| crystal | space group | system | theory | remark | conduction-band effective mass [m_0] |
|---|---|---|---|---|---|
| Bi2S2Se | R-3m | - | PBEsol+D3(BJ) | - | 0.20 |
| monoclinic Cl$_2$HfS$_2$ | C2/m, No. 12 | - | r²SCAN+D3(BJ) | doubtful | 1.21 |
| orthorhombic CsPdRbS$_2$ | Imm2, No. 44 | - | rVV10 | - | 0.96 |
| triclinic ordered BeAl$_{0.5}$Ga$_{0.5}$SiN$_3$ | P1, No. 1 | - | HSE06 | - | 0.38 |
| hexagonal At$_2$Sn | P6$_3$mc, No. 186 | - | LDA | - | 0.18 |
| monoclinic Mg$_2$O$_5$SrZn$_2$ | C2/m, No. 12 | - | PBEsol | - | 0.29 |
| tetragonal ordered MgS$_{0.8}$Se$_{0.2}$ | I4/mmm, No. 139 | - | rSCAN | doubtful | 0.34 |
| Sr3SnGe2F18 | Immm | - | r2SCAN | - | 0.78 |
| monoclinic ordered BiSbSTe$_{0.5}$Se$_{1.5}$ | Cm, No. 8 | - | LDA | - | 0.27 |
| tetragonal AtNTh | P4/nmm, No. 129 | sheet, 2 layers | rVV10 | - | 0.58 |
| SrTeO4 | P2/c | - | PBEsol+D3(BJ) | - | 0.48 |
| Na3WO3F3 | R3 | - | LDA | - | 2.32 |
| CaAg2GeS4 | I222 | - | vdW-DF-C09 | - | 0.24 |
| trigonal ordered GaTe$_{0.5}$Se$_{0.5}$ | P3m1, No. 156 | - | MS2 | - | 0.14 |
| tetragonal AgBGaNaO$_4$ | I$\bar{4}$, No. 82 | - | r2SCAN | - | 0.37 |
| monoclinic ordered AtBr$_{2.5}$Cl$_{0.5}$ | Cm, No. 8 | - | rVV10 | - | 0.31 |
| rhombohedral BiGeScTe$_4$ | R3m, No. 160 | - | LDA | - | 0.45 |
| Cs2H6NaSc | #225 | - | LDA+SOC | - | 0.85 |
| hexagonal Se$_2$Zr | P6$_3$mc, No. 186 | sheet, 3 layers | r²SCAN+D3(BJ) | - | 0.40 |
| monoclinic ordered FrBr$_{0.2}$Cl$_{0.2}$I$_{0.6}$ | Cm, No. 8 | - | PBEsol | - | 0.31 |
| monoclinic Cd$_2$HgMgTe$_6$Zn$_2$ | Cm, No. 8 | - | PBEsol | - | 0.07 |
| tetragonal ordered TlAl$_{0.5}$Ga$_{0.5}$Se$_2$ | I$\bar{4}$2m, No. 121 | - | BLYP | - | 0.34 |
| monoclinic As$_2$BaO$_8$Se | C2/m, No. 12 | - | PBEsol | - | 0.66 |
| rhombohedral As$_2$Cs$_4$Zn | R$\bar{3}$m, No. 166 | - | r2SCAN | - | 0.29 |